Computed values

Zn replacing Hf near the interface of an amorphous HfO$_2$ layer on amorphous In$_3$GaZn$_2$O$_8$, 2.0 Å deep in the a-HfO$_2$ layer measured from interface 1, bonded to 8 O; r2SCAN (remark: one site in one model; includes a wider rearrangement of the stack; involves a charge at which the stack's own anions bond to each other; not converged with the cell's size; the same calculation in HSE06 missed its lab check); transition level above valence band of amorphous In3GaZn2O8 (+2/0): 0.27 eV; transition level above valence band of amorphous In3GaZn2O8 (0/-2): 0.49 eV
uncoated GaN(10$\bar{1}$0) substrate, ordered monolayer of the phosphonic acid C18H39O3P (R-PO(OH)2 → RPO3H* + H*, R = octadecyl, H* on a surface anion); BEEF-vdW on rev-vdW-DF2 geometries (remark: not checked against measurements; a small difference, which magnifies errors; at one density or more, protons moved, so the layer isn't quite the equation's product); reaction energy per added molecule (on going from 2.43 to 3.04 per nm², negative if favourable): -5.7 eV; reaction energy per added molecule (on going from 3.04 to 4.06 per nm², negative if favourable): -1.9 eV
GeSe in the amorphous state, reaction Ge-Ge + H2O → Ge-OH + H-Ge of one molecule with one Ge-Ge bond, at one 2.59 Å Ge–Ge bond chosen for both a low-energy transition state and a low-energy product, with the attacked Ge bonded to 2 Se and 1 Ge and the leaving Ge bonded to 3 Se and 1 Ge at 107°, 116° and 122° to the bond; r2SCAN+rVV10 (remark: a learned potential made the glass; the highest of 2 saddles); calculated gap of the cell at Γ (at the transition state): 0.92 eV
bare Mo(110) surface, N atom (bonded to 2 H and C, and to Mo of the surface; donating an H bond to O) of intact adsorbed (3-aminopropyl)triethoxysilane, coverage = 0.65/nm2; RPBE ΔSCF on r2SCAN+rVV10 geometries (remark: its lab check passed, but had no case like this); core-level N 1s binding energy (from the Fermi level, calibrated to one measured line): 400.12 eV